Simulation summary

BLYP gives monoclinic Sn2Cu2Ca [C2/m, #12] ([001] axis strained uniaxially by -1%) a volume per atom of 23 Å3/atom.
SOGGA gives hexagonal CuIn [P6_3/mmc, #194] (20 GPa) a volume per atom of 16 Å3/atom.
TM gives Li2Cd2PSb [R3m] a volume per atom of 21 Å3/atom.
PET-OMat-S+D3(BJ) (machine-learned potential) gives Al2IBr [C2/m] a volume per atom of 36 Å3/atom.
DFT-r2SCAN predicts that Mg2SSe [I-42d] has a volume per atom of 24 Å3/atom.
DFT-PBEsol gives orthorhombic ZnCdSeTe [Pmm2, #25] (+2% equibiaxial strain in (001)) a volume per atom of 28 Å3/atom.
r2SCAN+rVV10 predicts that cubic IrRuTiMg [F-43m, #216] has a volume per atom of 14 Å3/atom.
PBEsol+D3 predicts that NaInO2 [R-3m] has a volume per atom of 12 Å3/atom.
r2SCANh gives Cd3Mg2STe4 [R3m] a volume per atom of 32 Å3/atom.
DFT-r2SCAN gives orthorhombic TlRb2AsO4 [Imm2, #44] a volume per atom of 20 Å3/atom.
HSE06+D3(BJ) predicts that trigonal ZrHf2S4Te2 [P3m1, #156] (2 GPa) has a volume per atom of 22 Å3/atom.
SevenNet-l3i5 (machine-learned potential) predicts that orthorhombic NdGeBi [Cmcm, #63] has a volume per atom of 28 Å3/atom.
MACE-MPA-0 (machine-learned potential) gives tetragonal PtLaGe2Si [I4mm, #107] a volume per atom of 20 Å3/atom.
HSE12+SOC gives tetragonal CuTiHf [P4/mmm, #123] a volume per atom of 17 Å3/atom.
HSE12+SOC gives tetragonal Ru2YGeSi [I4mm, #107] (+2% equibiaxial strain in (001)) a volume per atom of 17 Å3/atom.
PET-MAD-S 1.6 (machine-learned potential) predicts that monoclinic SnZn2Te2Se2 [P2, #3] has a volume per atom of 29 Å3/atom.
rev-vdW-DF2 predicts that monoclinic Pd2ScCd2 [C2/m, #12] has a volume per atom of 18 Å3/atom.
DFT-PBEsol gives monoclinic RhYLi2O4 [P2/m, #10] a volume per atom of 10 Å3/atom.
BEEF-vdW gives trigonal GaZnAu2Pb [P3m1, #156] a volume per atom of 24 Å3/atom.
DFT-PBEsol predicts that hexagonal GaHf4GeC2 [P-6m2, #187] has a volume per atom of 16 Å3/atom.
r2SCAN+D4 predicts that hexagonal ZnLaSi [P6_3/mmc, #194] has a volume per atom of 22 Å3/atom.
OFR2 predicts that orthorhombic Sn2PtCdO6 [Cmmm, #65] has a volume per atom of 13 Å3/atom.
DFT-r2SCAN predicts that trigonal CuNb2CS2 [P3m1, #156] (10 GPa) has a volume per atom of 14 Å3/atom.
DFT-HSE06 gives Fe4CoNi [P2/m] a volume per atom of 12 Å3/atom.